First-principles data

1. Co<sub>4</sub>W (I4/m): r²SCAN+SOC N(E) within ~0.2 eV of E<sub>F</sub> 0.744 states/eV per atom, highest spin magnetic moment among all atomic sites 1.457 μ_B, max. abs. orbital moment on a single atom 0.063 μ_B
2. In<sub>5</sub>Ni<sub>2</sub>Zr (I4/mmm), (001) plane strained biaxially by +1.5%: LDA N(E) within ~0.2 eV of E<sub>F</sub> 0.380 states/eV per atom
3. yttrium hexaboride (YB<sub>6</sub>) (Pm-3m), (110) plane strained biaxially by +2%: HSE06 N(E) within ~0.2 eV of E<sub>F</sub> 0.108 states/eV per atom
4. Hf3TiPt6 (Amm2): r²SCAN N(E) within ~0.2 eV of E<sub>F</sub> 0.474 states/eV per atom
5. VIrRhCo (Pmmm): WC N(E) within ~0.2 eV of E<sub>F</sub> 0.628 states/eV per atom, average electron speed at the Fermi level 4.064 10⁵ m/s
6. IrMoTaV (F-43m): LDA N(E) within ~0.2 eV of E<sub>F</sub> 0.984 states/eV per atom, average electron speed at the Fermi level 2.921 10⁵ m/s
7. Ta3W3Mo2 (Immm): HISS N(E) within ~0.2 eV of E<sub>F</sub> 0.442 states/eV per atom
8. B<sub>4</sub>N<sub>2</sub>PSb (Cm): GFN1-xTB (tight binding) N(E) within ~0.2 eV of E<sub>F</sub> 0.105 states/eV per atom
9. Al<sub>4</sub>CoCu<sub>2</sub>Ta (P4/mmm): LDA N(E) within ~0.2 eV of E<sub>F</sub> 0.598 states/eV per atom
10. Ti5MoRu4 (P4/mmm), +4.5% shear strain between [001] and [110]: r²SCAN N(E) within ~0.2 eV of E<sub>F</sub> 0.500 states/eV per atom, total energy per atom referenced to zero strain 6.899 meV per atom, shear stress component 3.400 GPa
11. LiPtNiGa (F-43m): r²SCAN N(E) within ~0.2 eV of E<sub>F</sub> 0.442 states/eV per atom, average electron speed at the Fermi level 5.342 10⁵ m/s
12. USbS (I4/mmm): N12 N(E) within ~0.2 eV of E<sub>F</sub> 1.751 states/eV per atom, spin polarisation near the Fermi level 80.95 %, highest spin magnetic moment among all atomic sites 2.503 μ_B
13. CoPtNiSi₆ (P3m1): r²SCAN N(E) within ~0.2 eV of E<sub>F</sub> 0.155 states/eV per atom
14. La2Au6Al (P-3m1), -1.6% uniaxial strain along [0001]: LDA N(E) within ~0.2 eV of E<sub>F</sub> 0.425 states/eV per atom
15. AlCo3 (Pm-3m), spins parallel: vdW-DF2 N(E) within ~0.2 eV of E<sub>F</sub> 1.532 states/eV per atom, average electron speed at the Fermi level 1.627 10⁵ m/s, spin polarisation near the Fermi level -79.53 %, highest spin magnetic moment among all atomic sites 1.308 μ_B
16. GaMnRh<sub>2</sub> (Fm-3m): AM05 N(E) within ~0.2 eV of E<sub>F</sub> 0.659 states/eV per atom, average electron speed at the Fermi level 2.171 10⁵ m/s, spin polarisation near the Fermi level 86.42 %, highest spin magnetic moment among all atomic sites 3.365 μ_B